First-principles data

Within r²SCAN, KLi2NbS4 (I-42m) is found to have a magnetic moment of 0.00 μB/atom.
Within r2SCAN+rVV10, MgSn2Te4 (R-3m) is found to have a magnetic moment of 0.00 μB/atom.
Ta17Se3S4 (C2/m) was studied in r²SCAN, where its magnetic moment equals 0.00 μB/atom.
Within r²SCAN, Ta4Pd (Fmmm) is found to have a magnetic moment of 0.00 μB/atom.